Computed values

gallium aluminum antimonide GaAlSb$_{2}$ [P$\bar{4}$m2], chlorine substitutional on antimony, alloy with an ordered atomic arrangement
functional: HSE06
nearest-neighbor Cl-Al distance (charge state +2): 2.41 Å
displacement of Cl from the lattice site in charge state +2: 0.46 Å
nearest-neighbor Cl-Al distance (charge state 0): 2.36 Å
displacement of Cl from the lattice site in charge state 0: 1.17 Å
nearest-neighbor Cl-Al distance (charge state -1): 2.34 Å
displacement of Cl from the lattice site in charge state -1: 1.28 Å